When monoclinic C2H10BN (space group No. 14) (at 3 GPa) is calculated with LDA (remark: doubtful), the mh* (harmonic average over directions) is 2.720 m0. When monoclinic O2Si (space group No. 9) (+4.5% shear strain between [010] and [001]) is calculated with GLLB-SC (remark: doubtful), the mh* (harmonic average over directions) is 2.326 m0.